Calculated properties

HSE predicts that cristobalite-type BPO4 in I-4 has a calculated lowest direct bandgap of 9.90 eV.
r2SCAN+rVV10 gives AuRhS2 in P63/mmc, No. 194 a D_calc of 8.07 g cm⁻³, a decomposition energy ΔE_d (compound minus competing phases) of -40 meV/atom and a cohesion energy of 4.43 eV/atom.
HSE predicts that LiGdSi2N4 in I-4 has an atomic volume of 11.1 Å³/atom.
r²SCAN gives Li3SF in Pm-3m, No. 221 a bulk modulus B_0 of 57 GPa.